DFT results

HSE06+rVV10 on r²SCAN+rVV10 geometries run on one In atom on an ideal, vacancy-free GaS ML membrane (freestanding) (remark: not checked against measurements) finished: barrier to pass through the sheet from where it lands = 2.82 eV
r²SCAN+rVV10 run on single molybdenum adatom on Ru(0001) whose surface layer is a quarter Pd (remark: the added element's arrangement is assumed) finished: distance to the nearest Ru atom (at its lowest site) = 2.33 Å, height above the clean surface's outermost atom (at its lowest site) = 1.49 Å, Bader charge (at its lowest site) = 0.53 e, magnitude of its Hirshfeld spin moment (at its lowest site) = 0.00 μB